DFT results

Task: estimate the r2SCAN result for Tm10In3Bi3 (P-62m).
Answer: formation energy per atom -0.68 eV per atom

Task: estimate the r²SCAN+rVV10 result for Ag(100) (Fm-3m) on top of AgIn5Se8(001) (P-42m).
Answer: minimum interfacial distance 2.73 angstrom and interface dipole potential step ΔV -0.358 eV

Q: What does r²SCAN+rVV10 give for P63/mmc Ti(0001) on Pna21 BeSiN2(010), fit 4?
A: The minimum interfacial distance is 2.15 angstrom and the interface dipole potential step ΔV is 0.867 eV.

Q: What does r²SCAN+rVV10 give for Th(111) (Fm-3m) on top of ThTe(110) (Pm-3m), fit 2?
A: The work of separation is 1.87 J m⁻², the minimum interfacial distance is 3.31 angstrom and the Φ(Th) − Φ(ThTe) is 1.01 eV.

Q: What does r²SCAN+rVV10 with HSE06 band edges give for a film of Ni(111) on SrO(001) (rock salt type)?
A: The barrier height Φ_Bn is 2.67 eV.

Task: estimate the r²SCAN+rVV10 result for 4H SiC(10-10) on top of SrCaSn(100) (Pnma), fit 2.
Answer: work of separation 1.71 J m⁻², minimum interfacial distance 2.45 angstrom and interface dipole potential step ΔV 2.57 eV

Q: What does r2SCAN give for LaMg6Ge2 (C2/m)?
A: The first-step mass gain due to Al uptake is 18.8 %.

Q: What does r²SCAN+rVV10 give for CuSe2(101) (Pnnm) on top of Cu2SnTe3(010) (Imm2)?
A: The work of separation is 0.457 J m⁻², the minimum interfacial distance is 2.41 angstrom and the Φ(CuSe2) − Φ(Cu2SnTe3) is 0.724 eV.

Q: What does r²SCAN+rVV10 with HSE06 band edges give for a GeO2(10-10) (P3_121)/ZrSe3(001) (P2_1/m) heterostructure?
A: The valence-band edge of GeO2 above that of ZrSe3 is -4.02 eV and the conduction-band edge of GeO2 above that of ZrSe3 is 0.470 eV.

Task: estimate the r²SCAN+rVV10 result for Mo3Ge(100) (Pm-3n) on top of BiVO4(010) (C2/c).
Answer: minimum interfacial distance 2.07 angstrom and interface dipole potential step ΔV -1.15 eV

Task: estimate the r²SCAN+rVV10 with HSE06 band edges result for F-43m GaP(110) on Fd-3m Si(110), fit 2.
Answer: valence-band edge of GaP above that of Si -0.419 eV and conduction-band edge of GaP above that of Si 0.678 eV
Experimentally, the interface of Si with GaP has a valence band offset of 0.8 eV (in size, (110) face, amorphous or crystalline Si on GaP(110), photoemission) and a conduction band offset of 0.33 eV (in size, (110) face, amorphous or crystalline Si on GaP(110), photoemission).

Task: estimate the r2SCAN result for ZrCuSi2 (P4/nmm).
Answer: formation energy per atom -0.54 eV per atom

Q: What does r²SCAN+rVV10 give for Mg(0001) (P6_3/mmc) on top of HfS2(0001) (P-3m1)?
A: The minimum interfacial distance is 2.54 angstrom and the interface dipole potential step ΔV is -1.31 eV.

Q: What does r²SCAN+rVV10 with HSE06 band edges give for a Ca2Ge(011) (Pnma)/Cu2HgGeS4(110) (I-42m) heterostructure?
A: The valence-band edge of Ca2Ge above that of Cu2HgGeS4 is 0.746 eV and the conduction-band edge of Ca2Ge above that of Cu2HgGeS4 is 0.358 eV.

Task: estimate the HSE06 with spin-orbit coupling where it matters, at 300 K result for ordered Mg0.2Zn0.8Se (I-4).
Answer: n-type DOS effective mass m_d* at the HSE06 level 0.15 m_0

Task: estimate the r²SCAN+rVV10 result for KH(100) (Fm-3m) on top of WSe2(0001) (P6_3/mmc).
Answer: work of separation 0.262 J m⁻², minimum interfacial distance 3.48 angstrom and interface dipole potential step ΔV -0.549 eV